First-principles data

GGA-PBE gives PdMn2 in P-3m1, No. 164 (remark: not the ground state) a density of states within about 0.2 eV of the Fermi level of 0.961 states/eV per atom, a mean Fermi velocity of 2.922 10⁵ m/s, a spin polarisation near the Fermi level of 8.16 %, a shear modulus (Hill average) of 53.12 GPa, a Young's modulus (Hill average) of 134.1 GPa and an elastic constant C11 of 185.9 GPa.
r2SCAN meta-GGA predicts that TiTa in Pm-3m has a density of states within about 0.2 eV of the Fermi level of 1.970 states/eV per atom and a mean Fermi velocity of 3.768 10⁵ m/s.
PBE+SOC predicts that rock-salt YBi has a density of states within about 0.2 eV of the Fermi level of 0.183 states/eV per atom and a mean Fermi velocity of 6.882 10⁵ m/s.
GGA-PBEsol gives SnPbSi6 in R3m, No. 160 (at the lattice parameters of SnGeSi6) a density of states within about 0.2 eV of the Fermi level of 0.080 states/eV per atom.
GGA-PBE gives TaNb3N4 in P-6m2, No. 187 (+1.5% (10-10) biaxial strain) a density of states within about 0.2 eV of the Fermi level of 0.191 states/eV per atom.
GGA-PBE predicts that hcp Pd in P6_3/mmc, No. 194 has a density of states within about 0.2 eV of the Fermi level of 2.319 states/eV per atom and a mean Fermi velocity of 2.508 10⁵ m/s.
r2SCAN meta-GGA gives TaNb3As2P2 in Pmm2 a density of states within about 0.2 eV of the Fermi level of 0.152 states/eV per atom.
GGA-PBE predicts that Hf2SeTe3 in P3m1, No. 156 (at the lattice parameters of Mo2SeTe3) has a density of states within about 0.2 eV of the Fermi level of 0.794 states/eV per atom.